Computed values

Formula, Symmetry, System, Method, Remark, Result
orthorhombic C1 Hf2 Zn1(001) surface, Cmcm, slab thickness = 4.5 Å, vdW-DF3-opt1, -, DOS within ~0.2 eV of EF 0.680 states/eV per atom
RhCu8, I4/mmm, -, LDA, -, DOS within ~0.2 eV of EF 0.422 states/eV per atom
tetragonal Co5 Ga2 Mn1(100) surface, I4/mmm, slab thickness = 10.0 Å, GAM, -, DOS within ~0.2 eV of EF 0.852 states/eV per atom; near-EF spin polarization -53.54 %; maximum atom-resolved spin moment 3.712 μB
Al1 Cr4, -, "(110) surface slab, ~9 Å thick ({310} of the parent cubic lattice), outermost Cr replaced by Mo", HISS, -, DOS within ~0.2 eV of EF 0.454 states/eV per atom
YTaGe, P4/nmm, -, vdW-DF3-opt1, -, DOS within ~0.2 eV of EF 0.996 states/eV per atom
In4 Pd1 Pt2, -, "(10-11) surface slab, about 7 Å thick, orientation given in the ordered crystal's axes, with aluminum in place of the outermost indium", PBEsol, doubtful, DOS within ~0.2 eV of EF 0.365 states/eV per atom
rhombohedral Co4 Pd1(11-20) surface, R-3m, slab thickness = 8.9 Å, HSE06, "doubtful: the cells may be in different spin or electronic states, so their differences needn't come from the stated change", DOS within ~0.2 eV of EF 0.235 states/eV per atom; near-EF spin polarization -5.71 %; maximum atom-resolved spin moment 2.361 μB
hexagonal Ag2 Ba1(11-20) surface, P6/mmm, slab thickness = 9.6 Å, PBEsol, doubtful, DOS within ~0.2 eV of EF 0.453 states/eV per atom
rhombohedral Pd4 W1, R-3m, -, r2SCAN+SOC, -, DOS within ~0.2 eV of EF 1.049 states/eV per atom
trigonal Pd1 Pt1 Sb2(10-10) surface, P-3m1, slab thickness = 7.1 Å, r2SCAN, -, DOS within ~0.2 eV of EF 0.661 states/eV per atom
trigonal C1 Hf1 N1 Zr1, P3m1, -, BEEF-vdW, -, DOS within ~0.2 eV of EF 0.239 states/eV per atom
tetragonal In1 Nb5(110) surface, P4/mmm, slab thickness = 9.6 Å, TASK, -, DOS within ~0.2 eV of EF 1.005 states/eV per atom
tetragonal Fe2 Ge2 Yb1(100) surface, I4/mmm, slab thickness = 5.8 Å, r2SCAN, 4f moments left out, DOS within ~0.2 eV of EF 0.582 states/eV per atom; near-EF spin polarization -22.60 %; maximum atom-resolved spin moment 2.352 μB
monoclinic C5 Nb2 Ti3(100) surface, C2/m, slab thickness = 4.4 Å, r2SCAN+SOC, -, DOS within ~0.2 eV of EF 0.577 states/eV per atom
hexagonal As1 La1 Pt1(11-20) surface, P-6m2, slab thickness = 4.3 Å, N12, -, DOS within ~0.2 eV of EF 0.561 states/eV per atom
Sc2RuZn2, I4/mmm, "(101) surface, 9.4 Å film", r2SCAN, doubtful, DOS within ~0.2 eV of EF 0.364 states/eV per atom
orthorhombic Mo3 V3 W2(100) surface, Immm, slab thickness = 6.1 Å, PBEsol, -, DOS within ~0.2 eV of EF 1.029 states/eV per atom
Pd7Al3, C2/m, "(110) surface, 3.9 Å film", r2SCAN+D3(BJ), doubtful, DOS within ~0.2 eV of EF 0.360 states/eV per atom
tetragonal Zn1 Zr5, P4/mmm, -, SG4, -, DOS within ~0.2 eV of EF 1.321 states/eV per atom
cubic yttrium hexaboride(110) surface, Pm-3m, slab thickness = 11.5 Å, r2SCAN+SOC, -, DOS within ~0.2 eV of EF 0.157 states/eV per atom
cubic cerium monoxide(001) surface, Fm-3m, slab thickness = 12.3 Å, LDA, -, DOS within ~0.2 eV of EF 2.725 states/eV per atom
Sc3GaO, P63/mmc, "(10-10) surface, 5.3 Å film", r2SCAN, doubtful, DOS within ~0.2 eV of EF 0.641 states/eV per atom
Mg3Ga2Al, -, "(010) film, about 7 Å thick ({001} on the underlying tetragonal axes), with In for the outermost Mg", LDA, doubtful, DOS within ~0.2 eV of EF 0.430 states/eV per atom
orthorhombic Co1 Ni1 Pt2, Pmm2, -, HSE06, "doubtful: the cells may be in different spin or electronic states, so their differences needn't come from the stated change", DOS within ~0.2 eV of EF 0.393 states/eV per atom; near-EF spin polarization -40.66 %; maximum atom-resolved spin moment 2.393 μB
tetragonal Co4 P2 Zr1(001) surface, P42/mnm, slab thickness = 5.2 Å, PBEsol, -, DOS within ~0.2 eV of EF 1.260 states/eV per atom; near-EF spin polarization -29.17 %; maximum atom-resolved spin moment 0.576 μB
Sc2VC2, C2/c, "(010) surface, 9.7 Å film", HSE06, -, DOS within ~0.2 eV of EF 0.539 states/eV per atom
NiAs-type CoS, P63/mmc, "(10-10) surface, 5.7 Å film", PBEsol, -, DOS within ~0.2 eV of EF 0.972 states/eV per atom
monoclinic In5 Pd6 Zn1(010) surface, C2/m, slab thickness = 6.8 Å, LDA, "doubtful: the k-mesh, or the interpolation on it, may be too coarse", DOS within ~0.2 eV of EF 0.385 states/eV per atom
tetragonal Pt3 Zn2, P4/mmm, -, PBEsol, -, DOS within ~0.2 eV of EF 0.470 states/eV per atom
CoPtCu, P4mm, "(110) surface, 5.7 Å film", r2SCAN+rVV10, -, DOS within ~0.2 eV of EF 0.758 states/eV per atom; near-EF spin polarization -46.85 %; maximum atom-resolved spin moment 2.182 μB
Nb4BSi, P4/mcc, "(101) surface, 7.6 Å film", r2SCAN, -, DOS within ~0.2 eV of EF 0.711 states/eV per atom
trigonal Co1 Ni2 Si4 V2, P3m1, -, BLYP, -, DOS within ~0.2 eV of EF 0.560 states/eV per atom; near-EF spin polarization 54.09 %; maximum atom-resolved spin moment 0.681 μB